First-principles data

CrNi$_5$ (space group No. 65) | r2SCAN+rVV10 | computed band gap 0.00 eV
SrRu$_2$Ge$_2$ (space group No. 139) | r2SCAN+D3(BJ) | computed band gap 0.00 eV
stannite Cu2CdGeSe4 (space group I-42m), -0.8% uniaxial strain along [100] | PBEsol+D3 | computed band gap 0.00 eV [expt.: unstrained Cu2CdGeSe4 (α, stannite type, I-42m): band gap = 1.2 eV]
Ba$_3$Ta$_2$O$_8$ (space group No. 166) | hybrid DFT (HSE06) | computed band gap 6.06 eV